First-principles data

| formula | space group | system | theory | remark | result | experiment |
|---|---|---|---|---|---|---|
| Y_Zr at the 180° domain wall on (010) in polar orthorhombic ZrO2 (space group Pca2_1) | - | DW type: locally Pbca with tetragonal pattern inverted and no polar-layer offset, charge: -1, defect position in nonpolar parent cell: (0, 0, 0), DW area per defect: 54 Å², DW motion: O through the cation plane | PBEsol on r2SCAN+rVV10 geometries | not checked against measurements; uncorrected for its images' field, which can attract the wall | domain-wall step barrier through the defect, easier direction 0.718 eV; activation energy of the single wall step that crosses the defect, taken in the harder direction 0.748 eV; overall DW propagation barrier across the defect site (easier direction) 0.718 eV; overall activation energy for the domain wall to cross the defect, harder direction 0.748 eV | - |
| ionizing collision of an electron with a free SnBrI molecule producing SnBr + I⁺ + 2e | - | - | CCSD(T)//ωB97X-D3(BJ) | not checked against measurements | 0 K thermochemical threshold energy 12.87 eV | - |
| zinc blende Al0.67Sc0.33N co-doped with 2.08% Mg and 2.08% Ti on the cation sites | - | zero external stress, random alloy modelled by one Al30Sc16TiMgN48 SQS | DFT (LDA) | not checked against measurements | energy relative to the wurtzite phase 113.0 meV per formula unit | - |
| dehydrated amorphous SiO2 with strained, exposed Si sites and 1.4 free OH/nm² | - | C atom (in C3H7O; bonded to 3 H and C; one of 2 alike) of reacted iPrOH (split into C3H7O (on Si) and H (on O)), surface coverage 0.69 nm⁻² | HSE06 ΔSCF on r2SCAN+rVV10 geometries | its lab check passed, but had no case like this; one small patch, and a learned potential made the glass; the surface is metastable, as it has a lower form; other products may be lower | carbon 1s ionisation energy referred to the adsorbate-free surface's vacuum level after calibration against a single measured line 290.41 eV | - |
| vacancy-compensated Co-doped Pca2₁ Hf0.5Zr0.5O2, Co on 3.12% of cation sites and vacancies on 1.56% of O sites | - | zero external stress, random alloy modelled by one Zr16Hf15CoO63 SQS | DFT (r2SCAN) | not checked against measurements | calculated energy band gap (counting any defect levels) 2.2 eV | - |
| TiN(111)/a-HfO2/TiN(111) stack with 5.2 extra O atoms per nm² | - | mean line of the regular Ti atoms inside the electrode in a stack | PBEsol ΔSCF on r2SCAN geometries | one small model of the interface; the stack has a lower, rebuilt form | Fermi-level-referenced Ti 2p3/2 binding energy (calibrated with one measured line) 455.65 eV | - |
| COOH adsorbed on Mo(110) precovered with 8.9 Cl per nm² | - | 1.12 nm² cell | rev-vdW-DF2 | the layer rearranges into a higher form than its reference, and a lower one may exist | net charge of the adsorbed species by Bader analysis -0.73 e; work function change upon adsorption, ΔΦ 0.00 eV; maximum harmonic vibrational wavenumber of the adsorbate 3530 cm⁻¹ | - |
| H_i defect in amorphous In-Ga-Zn oxide, cation ratio In:Ga:Zn = 2:2:1 | - | realization no. 3 of the 168-atom cell | DD-PBE0 + transition-state theory with r2SCAN prefactors | a learned potential made the glass; the activation energy is too high, to judge by measurements | log10 of the defect diffusion coefficient in cm²/s for charge state +1 at 100 °C -18.4; log10 of the defect diffusion coefficient in cm²/s for charge state +1 at 200 °C -14.9; log10 of the defect diffusion coefficient in cm²/s for charge state +1 at 300 °C -12.6; log10 of the defect diffusion coefficient in cm²/s for charge state +1 at 400 °C -11.0 | - |
| CH2Cl + I⁻ channel of DEA to gaseous CH2ClI | - | - | B2GP-PLYP-D3(BJ)//ωB97X-D3(BJ) | not checked against measurements | 0 K thermochemical threshold energy -0.88 eV | - |
| gas-phase ion-pair formation e⁻ + TaCl(OMe) → TaCl⁻ + OCH3⁺ (rearranged) + e⁻ | - | - | ωB97M-V//ωB97X-D3(BJ) | not checked against measurements; a ground state's spin is unsure; spin-contaminated | 0 K thermochemical threshold energy 11.41 eV | - |
| amorphous Ga-Zn oxide (Ga:Zn = 5:1) | - | O atom (bonded to 3 Ga; 2.70 Å from the defect) at an O vacancy holding one H (charge +1; as H on metal; the missing O was bonded to 3 Ga; nearest metals Ga at 1.8 Å, Ga at 2.0 Å, Ga at 2.0 Å, Zn at 3.2 Å and Ga at 3.4 Å) | LAK on r2SCAN geometries | such values missed their lab check; a learned potential made the glass; includes a lasting rearrangement of the glass | ¹⁷O QCC (C_Q) 6.25 MHz | - |
| monoclinic ZrO2 | - | Cl substituting for O, charge 0, spin 1/2, on the O site with 3 Zr at a mean 2.09 Å, about C1 symmetry, nucleus: Zr with 6 O at 2.10 to 2.27 Å and 1 Cl at 2.44 Å, with the most spin | hybrid DFT (HSE06) | hardly checked against measurements for such a metal; much of the isotropic part may be the PAW potential's error; the isotropic part is numerically unsure by about 3 MHz; the orbital term is left out, and may be large; the isotropic part lacks core polarization | smallest-magnitude principal value of the ⁹¹Zr hyperfine tensor 38.9 MHz; ⁹¹Zr hyperfine interaction tensor eigenvalue of second-largest magnitude 60.4 MHz; zirconium-91 principal hyperfine coupling (largest in magnitude) 80.8 MHz | - |
| one niobium atom on an unsupported, defect-free monolayer of 1T-PtSe2 | - | - | RPBE on r2SCAN+rVV10 geometries | the same calculation in r2SCAN+rVV10 missed its lab check; may not be converged | energy at the penetration transition state, referenced to the free atom -4.47 eV | - |
| zinc-blende SiGe | #216 | B substituting for Ge next to H in an interstitial position, an ordered alloy, charge 0, C3v symmetry, local vibrational mode: the 5th highest of 6, 2-fold degenerate, in a phonon gap | DFT (r2SCAN) | its lab check passed, but had no case like this | Δω_harm (H→D at the defect) -8.5 cm⁻¹; harmonic frequency ratio r = ω(H)/ω(D) for deuterium substitution of the defect's hydrogen 1.031; ¹¹B→¹⁰B isotope shift of the harmonic frequency for the defect's B atom 1.6 cm⁻¹ | - |
| D022 Al3Ta | - | Al3Ti-type structure | RPBE | - | cell parameter a 3.8829 Å; lattice constant c 8.6138 Å | a = 3.84, c = 8.56 Å (DO22) |
| Mg on Ta's site in amorphous Ta4N5 | - | mean over sites | PBEsol on r2SCAN geometries | not checked against measurements; a learned potential made the glass; some hops differ from the host atom's; only 2 sites gave a value; sites were chosen for an easy hop of the host's atom | E_bind to an adjacent Ta vacancy (> 0 for attraction) -0.30 eV; relative activation energy for vacancy hopping vs Ta (barrier difference less binding) -0.74 eV | - |